Computed values

DFT (r2SCAN) gives SRO [Imma] (remark: doubtful: it includes the strain energy of another functional's geometry) a total-energy difference E − E_I4/mcm of -2.62 meV per atom.

SevenNet-l3i5+D3(BJ) (machine-learned potential) predicts that cubic strontium hafnate [Pm-3m] has a total-energy difference E − E_I4/mcm of 30.94 meV per atom.

DFT (LDA) predicts that LaAlO3 [P63/mmc] (remark: doubtful: it includes the strain energy of another functional's geometry) has a total-energy difference E − E_I4/mcm of 307.8 meV per atom.